| formula | space group | theory | result | observed |
|---|---|---|---|---|
| rhombohedral Sb2Te3 | - | rev-vdW-DF2 | calculated band gap 0.00 eV | band gap = 0.3 eV (300 K) |
| monoclinic Hf2Ti3Si4 | #14 | r2SCAN | volume 15.9 Å³/atom | - |
| baddeleyite (ZrO2) | - | r2SCAN+U | energy of formation -3.84 eV/atom | formation enthalpy = -1100.6 kJ/mol (baddeleyite) |
| rhombohedral CuGeAsS | #160 | r2SCAN+rVV10 | net moment 0.00 μB/atom | - |